Q: What does r2SCAN+rVV10 give for an isolated slab with 6 metal-atom layers built from bulk P21/c HfO₂ in the (1̄11) orientation (lanthanum doping in the second cation plane, 2 La in place of Hf plus 1 O vacancy per 44 Å², bare surfaces) (remark: this method missed its lab check; includes a move of the O vacancy to the surface)?
A: The segregation energy from the film's middle (negative if favorable) is -0.342 eV per La.

Task: estimate the r2SCAN+rVV10 result for a free-standing (101) film of 6 cation layers cut from tetragonal (P42/nmc) Hf0.5Zr0.5O2 (indexed on a 3.6 × 3.6 × 5.2 Å cell, Hf and Zr in alternate planes, bare, doped with 1 La for Hf and 1 F for O per 45 Å² cell, dopants in the outermost cation layer) (remark: this method missed its lab check; the doped film is only metastable; the doped film is only metastable with the dopants in the middle).
Answer: segregation energy from the film's middle (negative if favorable) -2.124 eV per La